Calculated properties

Compound & Symmetry & System & Theory & Remark & Result & experiment \\
\hline
IrNiGe2Si2 & R-3m & - & r²SCAN & - & lattice constant a 3.995 Å; lattice constant c 19.80 Å & - \\
tetragonal Sc$_{4}$AsS$_{3}$ & I4/mmm & - & r²SCAN+D3(BJ)-ATM & - & density of states within about 0.2 eV of the Fermi level 0.464 states/eV per atom & - \\
In3S4 & P-1 & neutral B interstitial, 35-atom cell & r²SCAN & - & density of states within about 0.4 eV of the Fermi level 0.139 states/eV per atom & - \\
tetragonal YRu$_{4}$P$_{2}$ & P4$_{2}$/mnm & (001)-oriented surface, 5.6 Å thick film & vdW-DF2 & - & density of states within about 0.2 eV of the Fermi level 1.190 states/eV per atom & - \\
cubic indium oxide & - & Rh$_{\mathrm{In}}$ defect (site 1 of 2), site fraction 1/16 & HSE06 & doubtful & computed widest gap near the Fermi level 1.840 eV & undoped In2O3 (Ia-3): band gap 2.7 eV \\
MgZnGeSiAs4 & I-4 & - & PBEsol+D3(BJ) & doubtful & mean electron mass 0.40 electron masses & - \\
tetragonal Cs$_{2}$GeCl$_{5}$Br & I4mm & (100)-oriented surface, 3.7 Å thick film & GGA-PBEsol & - & electron affinity 4.23 eV & - \\
cubic LaYRhCu & F$\bar{4}$3m & (110)-oriented surface, 9.9 Å thick film & HSE06 & doubtful & density of states within about 0.2 eV of the Fermi level 0.682 states/eV per atom & - \\
YScAl2 & P4/mmm & - & GGA-PBEsol & - & transverse speed of sound in a polycrystal 3.230 km/s; elastic Debye temperature 389.7 K & - \\
orthorhombic Ga$_{3}$Al$_{3}$PAs$_{5}$ & Pmm2 & Si$_{\mathrm{Ga}}$ defect (next to 3 As and 1 P), site fraction 1/6 & SCAN & doubtful: it includes the strain energy of another functional's geometry & substitution energy 1.61 eV & - \\
TiTa2Ru4Al & R-3m & - & r²SCAN & - & density of states within about 0.2 eV of the Fermi level 0.418 states/eV per atom & - \\
hexagonal MgAu$_{6}$In & P$\bar{6}$m2 & neutral Vac$_{\mathrm{Au}}$ defect (site 2 of 2), 24-site supercell & r²SCAN-L & doubtful & density of states within about 0.4 eV of the Fermi level 0.348 states/eV per atom & - \\
Fe$_{3}$Co$_{4}$ & - & slab cut parallel to the (001) plane, around 10 Å thick, {100} surface in the parent cubic setting, substitutional Pd on the outermost Co sites & r²SCAN & - & density of states within about 0.2 eV of the Fermi level 0.424 states/eV per atom; spin polarisation near the Fermi level -39.37 %; largest spin moment on one atom 3.254 μB & - \\
monoclinic ordered MgGeP$_{0.5}$Sb$_{0.5}$As & C2 & - & HSE06 & - & mean distance from As to its 4 nearest neighbours 2.539 Å; mean distance from Sb to its 4 nearest neighbours 2.706 Å & - \\
triclinic InAl$_{2}$As$_{3}$ & P1 & neutral Vac$_{\mathrm{As}}$ defect (site 4 of 6), 24-site supercell & r²SCAN & - & mean outward shift of the defect site's first shell of neighbours -0.185 Å; largest shift of a host atom 0.722 Å & - \\
orthorhombic Ti$_{2}$V$_{2}$GaS$_{8}$ & Imm2 & (110)-oriented surface, 9.7 Å thick film & HISS & - & net moment 0.38 μB per atom & - \\
NiGe & P4/nmm & Fe substituting for Ni, 1 in 16 & r²SCAN & - & lattice constant a 3.282 Å; lattice constant c 4.789 Å; mean distance from the doped site to its 10 nearest neighbours 2.564 Å; change in volume per atom -0.417 % & - \\
NbSi2 & P3112 & neutral Nb vacancy, 27-atom cell, Si-rich & WC & doubtful: it includes the strain energy of another functional's geometry & defect formation energy 2.20 eV & - \\
tetragonal Hf$_{2}$Ge & I4/mcm & Ru$_{\mathrm{Hf}}$ defect, site fraction 1/16 & HSE06 & - & substitution energy 1.41 eV & - \\
cubic Ir$_{7}$Rh & Fm$\bar{3}$m & neutral Vac$_{\mathrm{Rh}}$ defect, 32-site supercell & mBEEF & - & density of states within about 0.4 eV of the Fermi level 1.014 states/eV per atom & - \\
trigonal SrAg$_{2}$S$_{2}$ & P$\bar{3}$m1 & - & GGA-PBEsol & without LO-TO splitting & top optical phonon 261 cm⁻¹ & - \\
Sr$_{2}$SeBr$_{2}$ & - & Te$_{\mathrm{Br}}$ defect in a sheet, site fraction 1/14 & HSE06 & - & electron affinity 5.45 eV & - \\
trigonal CoNi$_{3}$Cu$_{2}$ & P3m1 & - & GGA-PBEsol & - & net moment 0.53 μB per atom & - \\
hexagonal Nb$_{4}$ZnSnC$_{2}$ & P$\bar{6}$m2 & (11$\bar{2}$0)-oriented surface, 4.8 Å thick film & r²SCAN & - & mean distance to the nearest neighbour 2.250 Å; distance between the film's outermost nuclei 3.938 Å; shortest distance between two atoms 2.058 Å & - \\